Simulation summary

MgBeZn<sub>2</sub>S<sub>4</sub> (R3m, #160) by PBEsol -> frequency of the lowest Γ-point optical mode (negative values denote imaginary frequencies) 52.01 cm⁻¹, average electronic part of the relative permittivity 5.375, κ<sub>lat</sub> ⊥ c at 300 K 14.04 W m⁻¹ K⁻¹, long-wavelength index of refraction (isotropic average) 2.318, optical anisotropy Δn (n<sub>e</sub> − n<sub>o</sub>) -0.009
Y6NbO12 (R-3) by MACE-MPA-0 (machine-learned potential) -> frequency of the lowest Γ-point optical mode (negative values denote imaginary frequencies) 102.7 cm⁻¹
RbYRuH<sub>6</sub> (F-43m, #216) by N12 -> frequency of the lowest Γ-point optical mode (negative values denote imaginary frequencies) 60.90 cm⁻¹, average electronic part of the relative permittivity 5.369, long-wavelength index of refraction (isotropic average) 2.317, optical anisotropy Δn (n<sub>e</sub> − n<sub>o</sub>) 0.000
Ir<sub>2</sub>CuPtAl<sub>4</sub> (C222, #21) by PET-OMat-S (machine-learned potential) -> frequency of the lowest Γ-point optical mode (negative values denote imaginary frequencies) 73.47 cm⁻¹
CuAuIn<sub>4</sub> (P4/mmm, #123) by HSE06 -> frequency of the lowest Γ-point optical mode (negative values denote imaginary frequencies) 66.28 cm⁻¹
Mg<sub>3</sub>Hg<sub>2</sub>ZnS<sub>6</sub> (P3m1, #156) by PET-MAD-S 1.6 (machine-learned potential) -> frequency of the lowest Γ-point optical mode (negative values denote imaginary frequencies) 21.30 cm⁻¹, κ<sub>l</sub>,avg (300 K) 2.772 W m⁻¹ K⁻¹, κ<sub>lat</sub> ⊥ c at 300 K 3.829 W m⁻¹ K⁻¹, phonon thermal conductivity along the c-axis at 300 K 0.659 W m⁻¹ K⁻¹, direction-averaged lattice contribution to the thermal conductivity at 300 K with every element isotopically pure 2.863 W m⁻¹ K⁻¹
Ba4Zn (I4/mmm) by AM05 -> frequency of the lowest Γ-point optical mode (negative values denote imaginary frequencies) 34.69 cm⁻¹
ZnO (R3m, #160) by PBEsol -> frequency of the lowest Γ-point optical mode (negative values denote imaginary frequencies) 65.32 cm⁻¹
MgLiVO<sub>4</sub> (Cmcm, #63), at 5 GPa by PBEsol -> frequency of the lowest Γ-point optical mode (negative values denote imaginary frequencies) 107.0 cm⁻¹, average electronic part of the relative permittivity 3.698, long-wavelength index of refraction (isotropic average) 1.923
AlB<sub>2</sub>PAs<sub>2</sub> (Imm2, #44), +3.6% uniaxial strain parallel to [010] by PET-OMat-S (machine-learned potential) -> frequency of the lowest Γ-point optical mode (negative values denote imaginary frequencies) 159.9 cm⁻¹, κ<sub>l</sub>,avg (300 K) 93.24 W m⁻¹ K⁻¹, direction-averaged lattice contribution to the thermal conductivity at 300 K with every element isotopically pure 94.26 W m⁻¹ K⁻¹
HgZnSeS (Cc, #9), +2.4% uniaxial strain parallel to [010] by r²SCAN -> frequency of the lowest Γ-point optical mode (negative values denote imaginary frequencies) 32.53 cm⁻¹
Pt6AuSb (Fm-3m) by SG4 -> frequency of the lowest Γ-point optical mode (negative values denote imaginary frequencies) 30.56 cm⁻¹
Ga<sub>3</sub>Al<sub>2</sub>N<sub>3</sub>P<sub>2</sub> (R3m, #160), lattice parameters set to Ga<sub>3</sub>Al<sub>2</sub>N<sub>3</sub>As<sub>2</sub> values by r²SCAN -> frequency of the lowest Γ-point optical mode (negative values denote imaginary frequencies) 70.27 cm⁻¹
Cs<sub>2</sub>K<sub>3</sub>NaH<sub>4</sub>Cl<sub>2</sub> (C2, #5) by PBEsol -> frequency of the lowest Γ-point optical mode (negative values denote imaginary frequencies) 38.48 cm⁻¹, average electronic part of the relative permittivity 2.530, long-wavelength index of refraction (isotropic average) 1.591
Ti5MoSb2 (P-4m2) by PBEsol -> frequency of the lowest Γ-point optical mode (negative values denote imaginary frequencies) 92.36 cm⁻¹
NbTa<sub>2</sub>Mo (F-43m, #216) by HSE06 -> frequency of the lowest Γ-point optical mode (negative values denote imaginary frequencies) 160.0 cm⁻¹
Sr<sub>2</sub>Ag<sub>2</sub>SiGe (P4mm, #99) by PET-MAD-S 1.6 (machine-learned potential) -> frequency of the lowest Γ-point optical mode (negative values denote imaginary frequencies) 83.44 cm⁻¹
BaIrGe (P4/nmm, #129), biaxial ε<sub>∥</sub> = -1.5%, (001) plane by r²SCAN -> frequency of the lowest Γ-point optical mode (negative values denote imaginary frequencies) 63.80 cm⁻¹
Zr<sub>2</sub>GaN (R-3m, #166) by LDA -> frequency of the lowest Γ-point optical mode (negative values denote imaginary frequencies) 126.4 cm⁻¹
CaTeO4 (P2/c), on the lattice of CaWO4 by PBEsol -> frequency of the lowest Γ-point optical mode (negative values denote imaginary frequencies) 82.28 cm⁻¹, average electronic part of the relative permittivity 3.907, long-wavelength index of refraction (isotropic average) 1.976
Li2GeI4 (C2/m), on the lattice of Li2SnI4 by r²SCAN -> frequency of the lowest Γ-point optical mode (negative values denote imaginary frequencies) -69.53 cm⁻¹, average electronic part of the relative permittivity 4.460, long-wavelength index of refraction (isotropic average) 2.112
Na<sub>2</sub>Al<sub>2</sub>OSe<sub>3</sub> (C2, #5) by MACE-MPA-0+D3(BJ) (machine-learned potential) -> frequency of the lowest Γ-point optical mode (negative values denote imaginary frequencies) 67.80 cm⁻¹
CsCl-type KH (Pm-3m), -2.4% biaxial strain in the (001) plane by PBE0 -> frequency of the lowest Γ-point optical mode (negative values denote imaginary frequencies) 441.1 cm⁻¹
MgYScPt2 (I-4m2), +0.5% biaxial strain in the (001) plane by HSE06 -> frequency of the lowest Γ-point optical mode (negative values denote imaginary frequencies) 58.08 cm⁻¹